Computed values

1. monoclinic TiMoSe4 (C2/m, No. 12), two-dimensional (2D) nanosheet, 1 layer: HSE06+D3(BJ) average DOS within approximately ±0.2 eV of the Fermi level 0.259 states/eV per atom
2. LaCoSb2 (P4/nmm), (101) surface, 11.9 Å film: DFT-PBEsol average DOS within approximately ±0.2 eV of the Fermi level 0.587 states/eV per atom, degree of spin polarisation around EF 7.43 %, largest on-site spin moment 0.905 μB
3. tetragonal LaRh4In6 (I-42m, No. 121), (001) surface plane, 14.9 Å film: BEEF-vdW average DOS within approximately ±0.2 eV of the Fermi level 0.526 states/eV per atom
4. SrCa2Ga2 (I4/mmm): DFT (LDA) average DOS within approximately ±0.2 eV of the Fermi level 0.855 states/eV per atom
5. tetragonal Pt8Al (I4/mmm, No. 139), (100) surface plane, 16.5 Å film: HSEsol average DOS within approximately ±0.2 eV of the Fermi level 0.684 states/eV per atom
6. tetragonal Si2C (I41/amd, No. 141), (110) surface plane, 6.9 Å film: DFT-PBEsol average DOS within approximately ±0.2 eV of the Fermi level 0.192 states/eV per atom
7. CrFe5Al4 (P4/mmm): DFT-PBEsol average DOS within approximately ±0.2 eV of the Fermi level 1.032 states/eV per atom, degree of spin polarisation around EF -55.35 %, largest on-site spin moment 0.751 μB
8. InVCGe (R3m), sheet, 3 layers: DFT (LDA) average DOS within approximately ±0.2 eV of the Fermi level 0.374 states/eV per atom